First-principles data

HfZr2TiN4 (Cccm) / optB88-vdW (remark: doubtful: it includes the strain energy of another functional's geometry) / E_form: -1.94 eV per atom
Ca2H3NO6 (P-62m) / MACE-MPA-0 (machine-learned potential) / E_form: -1.71 eV per atom
SrCaZrTiO6 (P-42c) / MACE-MPA-0 (machine-learned potential) / E_form: -3.30 eV per atom
Zn2TiSnO6 (C2/m) / MACE-MPA-0 (machine-learned potential) / E_form: -2.08 eV per atom
TaTiW5Mo (R3m) / GGA-PBEsol / E_form: -0.07 eV per atom
Co3Ni3Sb2 (P4mm) / GGA-PBEsol (remark: doubtful) / E_form: -0.04 eV per atom
SrHfSi3O9 (P-6c2) / MACE-MPA-0 (machine-learned potential) / E_form: -3.23 eV per atom
IrRuNi2Si4 (Pm) / r²SCAN (remark: doubtful: it includes the strain energy of another functional's geometry) / E_form: -0.56 eV per atom